Computed values

* half-Heusler ZrCoSb (F-43m, cubic): HSE06 ε_inf 15.8, n 3.97, birefringence δ 0.000, sub-bandgap reflectance 0.357, electronic dipole polarizability 11.1 Å³ per formula unit
* CuZnW2O8 (P1, triclinic): HSE06 ε_inf 4.70, n 2.17, birefringence δ 0.206, sub-bandgap reflectance 0.136, electronic dipole polarizability 17.5 Å³ per formula unit
* GaAlP2S8 (P222): HSE06 ε_inf 3.84, n 1.96, birefringence δ 0.153, sub-bandgap reflectance 0.105, electronic dipole polarizability 35.1 Å³ per formula unit
* BaCu(SeO3)2 (C2/c, monoclinic): r2SCAN and HSE06 ε_inf 3.15, ionic contribution to the dielectric constant 4.33, n 1.77, birefringence δ 0.209, sub-bandgap reflectance 0.078, electronic dipole polarizability 16.6 Å³ per formula unit
* Sr2ScAsO6 (Fm-3m, cubic): r²SCAN ε_inf 4.03, ionic contribution to the dielectric constant 18.9, n 2.01, birefringence δ 0.000, sub-bandgap reflectance 0.112, electronic dipole polarizability 14.3 Å³ per formula unit
* cubic KY3F10: r²SCAN ε_inf 2.34, ionic contribution to the dielectric constant 7.07, n 1.53, birefringence δ 0.000, sub-bandgap reflectance 0.044, electronic dipole polarizability 14.1 Å³ per formula unit; vs experiment: refractive index 1.4856 (cubic, at 600 nm, 300 K)
* dirubidium oxalate (Rb2C2O4) (P21/c, monoclinic): HSE06 ε_inf 2.28, n 1.51, birefringence δ 0.030, sub-bandgap reflectance 0.041, electronic dipole polarizability 9.53 Å³ per formula unit
* AlGeO3 (P-31m, trigonal): HSE06 ε_inf 3.21, n 1.79, birefringence δ 0.079, sub-bandgap reflectance 0.080, electronic dipole polarizability 5.89 Å³ per formula unit
* silver(I) cyanate (AgOCN) (P21/m, monoclinic): HSE06 ε_inf 3.28, n 1.81, birefringence δ 0.343, sub-bandgap reflectance 0.083, electronic dipole polarizability 5.78 Å³ per formula unit
* Bi2CuMnO6 (C2, monoclinic): r2SCAN+U and HSE06 ε_inf 7.01, ionic contribution to the dielectric constant 32.3, n 2.65, birefringence δ 0.110, sub-bandgap reflectance 0.204, electronic dipole polarizability 19.1 Å³ per formula unit
* Nb2Ru3Si2 (R3m, rhombohedral): r²SCAN ε_inf 26.3, ionic contribution to the dielectric constant 27.9, n 5.13, birefringence δ 0.121, sub-bandgap reflectance 0.454, electronic dipole polarizability 22.9 Å³ per formula unit
* Y3Ag4AsS8 (R-3m, rhombohedral): HSE06 ε_inf 8.83, n 2.97, birefringence δ 0.270, sub-bandgap reflectance 0.246, electronic dipole polarizability 57.7 Å³ per formula unit
* B2AsP (P-4m2, tetragonal): r²SCAN ε_inf 9.08, ionic contribution to the dielectric constant 0.08, n 3.01, birefringence δ 0.008, sub-bandgap reflectance 0.252, electronic dipole polarizability 8.80 Å³ per formula unit
* KAu(SO4)2 (C2/c, monoclinic): r²SCAN ε_inf 3.19, ionic contribution to the dielectric constant 2.77, n 1.79, birefringence δ 0.502, sub-bandgap reflectance 0.080, electronic dipole polarizability 17.0 Å³ per formula unit
* Cu2MoO4 (Fd-3m): HSE06 ε_inf 7.52, n 2.74, birefringence δ 0.000, sub-bandgap reflectance 0.217, electronic dipole polarizability 12.9 Å³ per formula unit
* LaScGe2O7 (C2, monoclinic): HSE06 ε_inf 3.37, n 1.84, birefringence δ 0.062, sub-bandgap reflectance 0.087, electronic dipole polarizability 15.9 Å³ per formula unit
* Sr2Hf3O8 (C2/m, monoclinic): r²SCAN ε_inf 3.53, ionic contribution to the dielectric constant 10.7, n 1.88, birefringence δ 0.168, sub-bandgap reflectance 0.093, electronic dipole polarizability 21.5 Å³ per formula unit
* NdAsO4 (I41/a): HSE06 ε_inf 3.54, n 1.88, birefringence δ 0.024, sub-bandgap reflectance 0.094, electronic dipole polarizability 8.35 Å³ per formula unit
* cadmium hexacyanoosmate(II) (Cd2Os(CN)6) (P-31m, trigonal): r²SCAN ε_inf 3.79, ionic contribution to the dielectric constant 3.48, n 1.95, birefringence δ 0.145, sub-bandgap reflectance 0.103, electronic dipole polarizability 26.7 Å³ per formula unit
* MnVF5·2H2O (Imma, orthorhombic): HSE06 ε_inf 2.21, n 1.49, birefringence δ 0.010, sub-bandgap reflectance 0.038, electronic dipole polarizability 9.42 Å³ per formula unit
* Ba5Ru3O12 (Pnma, orthorhombic): HSE06 ε_inf 4.51, n 2.12, birefringence δ 0.232, sub-bandgap reflectance 0.129, electronic dipole polarizability 40.9 Å³ per formula unit
* Y2NiPtO6 (P21/c, monoclinic): HSE06 ε_inf 5.07, n 2.25, birefringence δ 0.069, sub-bandgap reflectance 0.148, electronic dipole polarizability 15.7 Å³ per formula unit
* tin niobate (SnNb2O6) (R3, rhombohedral): HSE06 ε_inf 5.04, n 2.25, birefringence δ 0.026, sub-bandgap reflectance 0.147, electronic dipole polarizability 17.2 Å³ per formula unit
* Ag2SiS3 (C2/c, monoclinic): HSE06 ε_inf 5.94, n 2.44, birefringence δ 0.309, sub-bandgap reflectance 0.175, electronic dipole polarizability 19.0 Å³ per formula unit
* La3BiS6 (R-3, rhombohedral): HSE06 ε_inf 6.00, n 2.45, birefringence δ 0.094, sub-bandgap reflectance 0.176, electronic dipole polarizability 43.8 Å³ per formula unit
* CuHg2AlTe4 (Pmn21, orthorhombic): r2SCAN and r2SCAN+rVV10 ε_inf 10.7, ionic contribution to the dielectric constant 4.71, n 3.27, birefringence δ 0.083, sub-bandgap reflectance 0.282, electronic dipole polarizability 44.6 Å³ per formula unit
* Sc3MoO6 (R-3): r2SCAN+U and HSE06 ε_inf 4.36, ionic contribution to the dielectric constant 9.05, n 2.09, birefringence δ 0.011, sub-bandgap reflectance 0.124, electronic dipole polarizability 15.2 Å³ per formula unit
* lithium metatantalate (LiTaO3) (P-1, triclinic): r²SCAN ε_inf 3.61, ionic contribution to the dielectric constant 9.27, n 1.90, birefringence δ 0.329, sub-bandgap reflectance 0.096, electronic dipole polarizability 6.80 Å³ per formula unit; vs experiment: LiTaO3 (R3c): electronic permittivity 4.5 (single crystal, in the basal plane, 300 K, infrared reflectivity fit), size of the birefringence 0.002 (stoichiometric, negative sign); LiTaO3 (trigonal, R3c): refractive index 2.176 (at 633 nm)
* Rh(O2)F4 (P-1, triclinic): HSE06 ε_inf 5.15, n 2.27, birefringence δ 1.710, sub-bandgap reflectance 0.151, electronic dipole polarizability 13.5 Å³ per formula unit
* ScMoO4 (Pbcn): HSE06 ε_inf 6.04, n 2.46, birefringence δ 0.264, sub-bandgap reflectance 0.178, electronic dipole polarizability 10.4 Å³ per formula unit
* SrEr2O4 (Pnma, orthorhombic): r²SCAN ε_inf 3.84, ionic contribution to the dielectric constant 13.6, n 1.96, birefringence δ 0.047, sub-bandgap reflectance 0.105, electronic dipole polarizability 11.5 Å³ per formula unit
* TeS (P212121): r2SCAN and r2SCAN+rVV10 ε_inf 8.69, ionic contribution to the dielectric constant 4.45, n 2.95, birefringence δ 0.704, sub-bandgap reflectance 0.243, electronic dipole polarizability 11.1 Å³ per formula unit